DFT results

| Compound | Space group | System | Method | Remark | Result |
|---|---|---|---|---|---|
| Ga6N2P3Sb | Pm | - | OFR2 | - | reflectivity at 589 nm 31.88 %; optical constant n at 589 nm 3.434; extinction coefficient at 589 nm 0.709; optical constant n at 193 nm 1.677; extinction coefficient at 193 nm 2.625 |
| monoclinic GdNbO4 | - | (001) in-plane biaxial strain of +3%, no out-of-plane cell relaxation | PBEsol | - | average nearest-neighbour interatomic distance 1.966 angstrom; shortest O–neighbor distance in the first coordination shell 1.860 angstrom; maximum first-shell O–neighbour separation r_max 1.915 angstrom |
| Ti4Ir2Si3Ge | Imma | - | r2SCAN | - | formation energy from the elements -0.89 eV per atom |
| NbTi2SSe5 | P3m1 | - | r2SCAN | - | density of electronic states g(E) within roughly 0.2 eV on either side of the Fermi level 0.393 states/eV per atom |
| Co4RhAl5 | P4/mmm | - | MACE-MPA-0 (machine-learned potential) | - | elastic modulus C44 131.1 GPa; Poisson's ratio (Voigt–Reuss–Hill average) 0.256; v_L (polycrystal) 7.209 km s⁻¹; aggregate shear-wave velocity V_S 4.129 km s⁻¹; Debye temperature (elastic) 596.7 K |
| HfCo3 | Pm-3m | - | PBEsol | - | density of electronic states g(E) within roughly 0.2 eV on either side of the Fermi level 1.244 states/eV per atom; average band velocity magnitude at E_F 2.409 10⁵ m/s; spin polarisation near the Fermi level -66.39 %; isotropic shear modulus μ (Hill approximation) 83.89 GPa; VRH Young's modulus 221.2 GPa; elastic modulus C11 272.0 GPa |
| C12H16CdN2S8 | C2/m | (010)-plane biaxial strain: -1.6% | r2SCAN+D3(BJ) | - | maximum first-shell N–neighbour separation r_max 1.341 angstrom; strain component in the direction normal to (010) 2.315 % |
| BaGe2O5 | C2/m | - | PBEsol | - | formation energy from the elements -2.09 eV per atom |
| Sr4Sb2S | I4/mmm | - | PBEsol | - | mean atomic volume 35.8 Å³ per atom |
| CsOsBr6 | R-3m | under an applied pressure of 1 GPa | r2SCAN | - | largest on-site spin moment 2.067 Bohr magnetons |
| RuNi3Si2 | P-6m2 | - | PET-OMat-S (machine-learned potential) | without LO-TO splitting | highest-frequency Γ mode without LO–TO splitting 419 cm-1 |
| Ta3B4 | Immm | (001) in-plane biaxial strain of +2.4%, no out-of-plane cell relaxation | MACE-MPA-0 (machine-learned potential) | - | strain energy 28.61 meV per atom; average in-plane stress (tensile positive) 17.32 GPa |